Calculated properties

formula  space group  system  theory  remark  average distance between the defect P atom and 2 neighboring N atoms [Å]
beta-silicon nitride  P63/m, no. 176  nearest-neighbor Hf_Si–P_Si pair, defect charge -3, C1 point symmetry  RPBE at r2SCAN's lattice  further local modes may be missing  1.856